Calculated properties

Calculations on diamond(111), with one H on each top C atom, after adsorbing 1.1 HCl per nm² (0.88 nm² cell) with rev-vdW-DF2//r²SCAN+rVV10 (remark: a rebuilt layer, which a real surface needn't reach; r2SCAN+rVV10 missed its lab check on level shifts) yield a shift of the vacuum level from the unmodified surface (against the potential deep in the slab) of 0.33 eV.
With rev-vdW-DF2//r²SCAN+rVV10, we obtain for InP (110) surface, bare before adsorption, with 4.1 × 10¹⁴ Br atoms/cm² adsorbed (1.47 nm² cell) (remark: a rebuilt layer, which a real surface needn't reach; r2SCAN+rVV10 missed its lab check on level shifts) a shift of the vacuum level from the unmodified surface (against the potential deep in the slab) of 0.97 eV.
With RPBE//r²SCAN+rVV10, we obtain for Ge(100)-(2×1) with each dimer capped by two Cl, one per atom, plus 0.8 adsorbed O per nm² (1.28 nm² cell) (remark: a rebuilt layer, which a real surface needn't reach; r2SCAN+rVV10 missed its lab check on level shifts) a shift of the vacuum level from the unmodified surface (against the potential deep in the slab) of 0.05 eV.
Calculations on asymmetric-dimer Si0.5Ge0.5(100)-p(2×2) dosed from the pristine state to 13.1 adsorbed O per nm² (1.23 nm² cell) with RPBE//r²SCAN+rVV10 (remark: a rebuilt layer, which a real surface needn't reach; one random arrangement of the alloy; r2SCAN+rVV10 missed its lab check on level shifts) yield a shift of the vacuum level from the unmodified surface (against the potential deep in the slab) of -0.49 eV.